First-principles data

According to HSE06+D3, SrOBr (space group #12) (at p = 3 GPa) has a calculated direct band gap of 4.804 eV.
At the r2SCAN0 level, BaBSe3 (space group P1) shows a calculated direct band gap of 2.977 eV.
According to LMBJ, AlBNAs (space group #160) ((112̄0) biaxial strain, ε∥ = -3%, ε⊥ = 0) has a calculated direct band gap of 1.647 eV.
At the r2SCAN level, Li₂TaBiO₆ (space group #146) ((0001) biaxial strain, ε = +0.5%) shows a calculated direct band gap of 2.277 eV.